Calculations on the La2PdAl6 (10-10) surface (space group No. 164) (21.0 Å film) with r2SCAN+SOC yield a calculated VBM–CBM gap of 0.00 eV.

With DFT-r2SCAN, we obtain for the (0001) surface of Co2Sn3 (space group P63/mmc) (6.3 Å film) a WF of 4.23 eV.

With PET-OMat-S (machine-learned potential), we obtain for TaNb3C2N2 (space group No. 187) a volume of 11.1 A^3/atom.

Calculations on Ta substituting for Ti in Ti2W (space group P-3m1) (1 in 36) with DFT-HSE06 (remark: doubtful: the cell isn't fully relaxed) yield an electronic DOS in a window of about ±0.4 eV centered on the Fermi energy of 1.006 states/eV per atom.